With r2SCAN, from the optical spectrum, we obtain for Mg2MnGa3 (Cmcm) a Drude plasma frequency of 3.79 eV.

Calculations on MgCrO4 (Cmcm) with HSE06 yield a computed band gap of 3.78 eV.

Calculations on B1 indium monoarsenide with r2SCAN yield a ρph(300 K) along the best-conducting direction (r2SCAN, SOC-corrected where applicable) of 33.95 uOhm cm.

With r2SCAN+rVV10, we obtain for Cu3AsS4 (Pmn21) a bulk modulus B0 of 86 GPa.

Calculations on Y2ZrN3 (131) (C2/m) with r2SCAN yield a work function Φ of 1.68 eV.

With vdW-DF-cx, we obtain for As3Se2 (R-3m) a volume per atom of 21.5 Å3/atom.

Calculations on keithconnite (Pd20Te7) with r2SCAN yield a ΔEf of -0.28 eV atom⁻¹.

Calculations on the (310) face of sodium octahydridotriborate (NaB3H8) (Pmn21) with r2SCAN+rVV10 yield a γ_surf of 0.25 J m-2.

Calculations on V6AlSn (P4/mmm) with r2SCAN yield a ΔEf of -0.18 eV atom⁻¹.

With r2SCAN+rVV10, we obtain for AgNbS2 (P63/mmc) a G of 34 GPa and a modulus of elasticity of 92 GPa.

With r2SCAN+rVV10, without spin-orbit coupling, we obtain for Sr2PrInTe5 (Cmc21) an electron effective mass m* of 0.32 mₑ.

With r2SCAN, we obtain for lacunar spinel GaTi4S8 a G of 38 GPa and a modulus of elasticity of 97 GPa.

With r2SCAN with independent particles and HSE06's gap, at long wavelengths, we obtain for trizinc diarsenate (Zn3(AsO4)2) (P21/c) (gap: HSE06, wavelength: 589, thickness: 500) a long-wavelength refractive index (IPA) of 1.722 and a long-wavelength birefringence in the independent-particle approximation of 0.035.

With LDA, we obtain for AsTeS3 (P21/m) a net spin moment of 0.00 μB per atom.

Calculations on LaPtGeSi (Cmcm) with r2SCAN yield a spectral width of the hyperbolic region of 0.00 eV, a chroma C* of 3, a lightness index L* of 74, a redness (a*) of -1, a CIELAB yellow-blue coordinate b* of 3 and a lowest plasma energy ħω_p over all polarisations of 3.30 eV.

With r2SCAN, we obtain for Li3Ni4TiO8 (C2/m) a median-to-maximum ratio of the plasma frequencies along the three principal axes of 0.71, a flat-surface absorptance averaged over the solar spectrum of 81 %, a visible light transmission (VLT) at 10 nm film thickness of 83 %, a localized surface plasmon resonance quality factor −ε1/ε2 at 633 nm of 0.00, a reflectance R at λ = 633 nm of 17 % and a polarised reflectance contrast ΔR at 633 nm of 2 points.